Fe3Ni2 (I4/mmm, tetragonal), (110)-oriented surface, 5.3 Å film; DFT-PBEsol; N(E) within ~0.2 eV of E_F 1.012 states/eV per atom; near-E_F spin polarization -65.31 %; largest local magnetic moment (spin contribution) 3.021 Bohr magnetons